crystal  system  theory  remark  result
interstitial O near the interface of a-SiO$_{2}$ on a-InGaZnO$_{4}$ (interface model 2)  at a depth of 1.1 Å in amorphous InGaZnO$_{4}$ from interface 2, first shell of 2 In + 1 Zn for defect charge +2 and 2 In + 1 Zn for -2  HSE06  one site in one model; the defect moves or rebonds away from this site  total spin moment in charge state +1 1 μ_B; shortest bond length of the O atom, to Zn, charge state +1 1.955 Å; atomic charge of O in the intrinsic atomic orbital basis, charge state +1 -0.99 e; peak single-atom spin from Hirshfeld population analysis, on O, in the +1 charge state 0.58 μ_B
O vacancy near the interface of SiO$_{2}$ on polar 4H-SiC surfaces  3.4 Å inside the amorphous SiO$_{2}$ layer from interface 1, which it forms with the Si face ((0001)) of 4H-SiC, at a site with 2 bonds to Si  HSE06  one site in one model  total spin moment in charge state 0 0.00 μ_B; shortest distance between Si atoms on opposite sides of the vacancy, charge state 0 2.56 Å
Pd on Pt's site beside a vacancy of Se in free-standing monolayer 1T-PtSe2  -  HSE06  may be a broken-symmetry spin state; such sites, shapes and spins missed their lab check  total spin magnetization for charge state 0 0.0 μ_B
interstitial Fe inside the layer in free-standing monolayer 2H-WSe2  -  HSE06  the same atoms are lower as another defect; the spin is unsure; such sites, shapes and spins missed their lab check  total spin magnetization for charge state 0 2 μ_B
oxygen-vacancy–fluorine complex near the interface of an amorphous Al$_{2}$O$_{3}$ film on amorphous InGaZnO$_{4}$  2.0 Å from interface 2 on the amorphous Al$_{2}$O$_{3}$ side  HSE06  one site in one model  total spin moment in charge state +1 0.00 μ_B; shortest bond length of the F atom, to Al, charge state +1 1.785 Å; atomic charge of F in the intrinsic atomic orbital basis, charge state +1 -0.48 e
selenium vacancy in free-standing single-layer 2H-MoSe$_{2}$  -  HSE06  such sites, shapes and spins missed their lab check  total spin magnetization for charge state +1 1 μ_B; total spin magnetization for charge state 0 0.0 μ_B
O dangling bond (backed by one Si) near the interface of SiO2 on Si(111)  4.2 Å from interface 1 on the amorphous SiO$_{2}$ side  HSE06  one site in one model  total spin moment in charge state -1 0.00 μ_B; shortest bond length of the O atom, to Si, charge state -1 1.539 Å; atomic charge of O in the intrinsic atomic orbital basis, charge state -1 -1.04 e
substitutional Mn on the S site in freestanding 2H-WS$_{2}$ monolayer  -  HSE06  such sites, shapes and spins missed their lab check  total spin magnetization for charge state +1 4 μ_B; minimum Mn–S distance for defect charge +1 2.69 Å; Bader charge on Mn (q = +1) 0.84 e; minimum Mn–W distance for defect charge 0 2.69 Å; Bader charge on Mn (q = 0) 0.73 e; minimum Mn–W distance for defect charge -1 2.66 Å